Computed values

As on Ga's site near the interface of Al2O3 on cation-terminated In0.5Ga0.5As(001), 0.6 Å into the In0.5Ga0.5As from interface 1, the upper cation-terminated (001) face of In0.5Ga0.5As against Al2O3, at a site bonded to 2 As + 2 O | r2SCAN (remark: one site in one model; shallow levels aren't counted) | stable charge with the Fermi level at the VBM of In0.5Ga0.5As: 2 e | stable charge with the Fermi level at the CBM of In0.5Ga0.5As: 0.00 e